Calculated properties

formula, space group, functional, result
HgCd2Se2S, Cmc2_1, HSE06, computed minimum direct band gap 1.20 eV
LiHfGe, P4/nmm, r²SCAN, ΔE_f -0.58 eV per atom
Ga4GeSb2Te, I-42m, G0W0@r²SCAN (with r²SCAN's spin-orbit coupling added), minimum vertical band gap from one-shot GW with spin-orbit coupling 0.72 eV; computed energy of the minimum direct gap above E_g in G₀W₀ with SO coupling 0.00 eV
Al2SnO4, Ama2, r²SCAN, average volume per atom 14.1 A^3/atom
chalcopyrite ZnSiAs2, -, r²SCAN+D4, average volume per atom 21.2 A^3/atom
Ag3AsS4, Pmn21, a fit to the RPA's screening (on r²SCAN's bands), screening parameter 1.27 Å⁻¹
Zn2InSbO6, R3, r²SCAN+rVV10, average volume per atom 11.2 A^3/atom
AgHg2AlTe4, I-42m, r²SCAN+rVV10, theoretical density 6.69 g cm⁻³; energy above the convex hull of competing phases 2 meV atom⁻¹; cohesive energy E_c 2.56 eV per atom
Na2Sr6Ni, Fm-3m, r²SCAN, magnetic moment per atom 0.00 Bohr magnetons per atom
Sc2AsTe, R-3m, r²SCAN+rVV10, elongation of the Wulff shape 1.01; flatness of the equilibrium crystal shape 1; percentage of total facet area from the dominant form in the equilibrium morphology 97 %; area-averaged γ of the equilibrium crystal shape (ECS) 0.74 J/m2; E_f of a 5 nm nanoparticle -1.375 eV per atom; sphericity (Wulff construction) 0.81
Pb2BiAsTe2, C2/c, HSE06, computed bandgap 0.00 eV
In2TiO5, Pnma, HSE06, ΔE_f -2.21 eV per atom